First-principles data

DFT (LDA) gives ZrSiGeO₆ (#3) a mass density of 2.959 g/cc, an average nearest-neighbor distance ⟨dNN⟩ of 1.689 Å, a cell length a of 5.289 Å, a b-axis lattice constant of 6.101 Å, a unit-cell edge length c of 5.622 Å and a β (conventional cell) of 117.0 degrees.

DFT-PBE gives ordered Si₀.₁₂₅Ge₀.₈₇₅ (#38) a mass density of 4.742 g/cc, an average nearest-neighbor distance ⟨dNN⟩ of 2.464 Å, a cell length a of 4.055 Å, a b-axis lattice constant of 8.105 Å, a unit-cell edge length c of 11.43 Å and a ⟨dNN⟩ (Si site, 4-fold coordination) of 2.453 Å.

DFT-PBEsol gives ordered Hf₀.₇₅Ti₀.₂₅O₂ (#25) a mass density of 9.205 g/cc, an average nearest-neighbor distance ⟨dNN⟩ of 1.992 Å, a cell length a of 3.513 Å, a b-axis lattice constant of 7.060 Å, a unit-cell edge length c of 5.174 Å and a ⟨dNN⟩ (Ti site, 4-fold coordination) of 1.942 Å.

DFT-PBEsol predicts that In₂Cu (#225) has a mass density of 7.929 g/cc, an average nearest-neighbor distance ⟨dNN⟩ of 2.712 Å, a cell length a of 6.262 Å and a ⟨dNN⟩ (In site, 4-fold coordination) of 2.712 Å.

DFT (r2SCAN) gives InAlO3 (R3c) a mass density of 6.193 g/cc, an average nearest-neighbor distance ⟨dNN⟩ of 1.930 Å, a cell length a of 5.145 Å and a ⟨dNN⟩ (In site, 6-fold coordination) of 2.195 Å.

DFT (r2SCAN) predicts that InGaAlSb₃ (#9) has a mass density of 5.141 g/cc, an average nearest-neighbor distance ⟨dNN⟩ of 2.687 Å, a cell length a of 7.694 Å, a b-axis lattice constant of 13.35 Å, a unit-cell edge length c of 7.685 Å and a β (conventional cell) of 109.2 degrees.

DFT-PBEsol gives In₂GaN₂As (#156) a mass density of 6.328 g/cc, an average nearest-neighbor distance ⟨dNN⟩ of 2.200 Å, a cell length a of 3.641 Å, a unit-cell edge length c of 18.39 Å and a ⟨dNN⟩ (N site, 4-fold coordination) of 2.168 Å.

PBE+D3(BJ) gives WVS₄ (#187) a mass density of 5.937 g/cc, an average nearest-neighbor distance ⟨dNN⟩ of 2.373 Å, a cell length a of 3.146 Å, a unit-cell edge length c of 11.84 Å and a ⟨dNN⟩ (W site, 6-fold coordination) of 2.404 Å.

DFT (r2SCAN) predicts that GaAlO3 (R3m) has a mass density of 4.438 g/cc, an average nearest-neighbor distance ⟨dNN⟩ of 1.821 Å, a cell length a of 5.237 Å, a unit-cell edge length c of 6.839 Å and a ⟨dNN⟩ (Ga site, 3-fold coordination) of 1.872 Å.

DFT-PBEsol gives cubic spinel zinc silicate a mass density of 5.446 g/cc, an average nearest-neighbor distance ⟨dNN⟩ of 1.792 Å, a cell length a of 8.161 Å and a minimum distance from Zn to any other atom of 2.098 Å. In the lab, Zn2SiO4 (willemite, R-3) shows a density of 4 g/cm³ (specific gravity of mineral).

DFT-PBEsol gives Ge₃Sc₂Se₃Te₃ (#12) a mass density of 5.715 g/cc, an average nearest-neighbor distance ⟨dNN⟩ of 2.747 Å, a cell length a of 12.78 Å, a b-axis lattice constant of 5.624 Å, a unit-cell edge length c of 7.975 Å and a β (conventional cell) of 109.9 degrees.

DFT-PBEsol gives GeSiO4 (C2) (remark: doubtful) a mass density of 2.913 g/cc, an average nearest-neighbor distance ⟨dNN⟩ of 1.668 Å and a ⟨dNN⟩ (Ge site, 4-fold coordination) of 1.760 Å.

DFT-PBE predicts that V2N (P42/mnm) has a mass density of 5.972 g/cc, an average nearest-neighbor distance ⟨dNN⟩ of 1.965 Å, a cell length a of 4.736 Å, a unit-cell edge length c of 2.873 Å and a ⟨dNN⟩ (V site, 3-fold coordination) of 1.985 Å. In experiments on V2N (hexagonal, P-31m), the density is 5.99 g/cm³ (theoretical density).

DFT-PBEsol predicts that ZrRu₂N₃ (#164) has a mass density of 9.228 g/cc, an average nearest-neighbor distance ⟨dNN⟩ of 2.137 Å, a cell length a of 3.241 Å, a unit-cell edge length c of 6.635 Å and a ⟨dNN⟩ (Ru site, 6-fold coordination) of 2.136 Å.

DFT-PBE predicts that GeTaCSn (#25) has a mass density of 7.992 g/cc, an average nearest-neighbor distance ⟨dNN⟩ of 2.257 Å, a cell length a of 3.298 Å, a b-axis lattice constant of 3.756 Å, a unit-cell edge length c of 6.446 Å and a ⟨dNN⟩ (Ta site, 2-fold coordination) of 2.078 Å.

DFT-PBE predicts that GaBSb₂ (#12) has a mass density of 6.614 g/cc, an average nearest-neighbor distance ⟨dNN⟩ of 2.632 Å, a cell length a of 6.234 Å, a b-axis lattice constant of 3.601 Å, a unit-cell edge length c of 7.554 Å and a β (conventional cell) of 106.4 degrees.

DFT-PBEsol gives Mn4Ga3Al (Pmmm) a mass density of 7.419 g/cc, an average nearest-neighbor distance ⟨dNN⟩ of 2.597 Å, a cell length a of 2.682 Å, a b-axis lattice constant of 5.355 Å, a unit-cell edge length c of 7.106 Å and a ⟨dNN⟩ (Mn site, 12-fold coordination) of 2.625 Å.

DFT-PBEsol gives Ga₂CO (#187) a mass density of 5.991 g/cc, an average nearest-neighbor distance ⟨dNN⟩ of 2.015 Å, a cell length a of 3.490 Å, a unit-cell edge length c of 4.401 Å and a ⟨dNN⟩ (Ga site, 5-fold coordination) of 2.089 Å.

DFT-PBEsol predicts that Au₂Ge (#194) has a mass density of 14.53 g/cc, an average nearest-neighbor distance ⟨dNN⟩ of 2.739 Å, a cell length a of 4.654 Å, a unit-cell edge length c of 5.688 Å and a ⟨dNN⟩ (Ge site, 11-fold coordination) of 2.908 Å.

DFT-PBEsol gives NaLaHf2O6 (Pmm2) a mass density of 7.563 g/cc, an average nearest-neighbor distance ⟨dNN⟩ of 2.129 Å, a cell length a of 4.043 Å, a b-axis lattice constant of 8.197 Å, a unit-cell edge length c of 4.074 Å and a ⟨dNN⟩ (La site, 4-fold coordination) of 2.581 Å.

DFT-PBE gives Cs₂InSbBrCl₅ (#107) a mass density of 3.355 g/cc, an average nearest-neighbor distance ⟨dNN⟩ of 2.954 Å, a cell length a of 8.027 Å, a unit-cell edge length c of 11.67 Å and a ⟨dNN⟩ (Sb site, 6-fold coordination) of 2.707 Å.

DFT-PBE gives LaIr2 (Fd-3m) a mass density of 15.00 g/cc, an average nearest-neighbor distance ⟨dNN⟩ of 2.893 Å, a cell length a of 7.739 Å and a ⟨dNN⟩ (La site, 16-fold coordination) of 3.244 Å. As measured, it has a = 7.686 Å (C15 Cu2Mg type).

DFT (LDA) gives Cd₄ZnS₃Te₂ (#107) a mass density of 6.607 g/cc, an average nearest-neighbor distance ⟨dNN⟩ of 2.575 Å, a cell length a of 3.963 Å, a unit-cell edge length c of 27.73 Å and a ⟨dNN⟩ (Zn site, 5-fold coordination) of 2.700 Å.

DFT (r2SCAN) predicts that ordered Zr₀.₂₅Ti₀.₇₅Si (#26) (ordered Pmc21 structure with 40% unlike-atom pairs) has a mass density of 4.640 g/cc, an average nearest-neighbor distance ⟨dNN⟩ of 2.508 Å, a cell length a of 3.676 Å, a b-axis lattice constant of 10.16 Å and a unit-cell edge length c of 6.651 Å.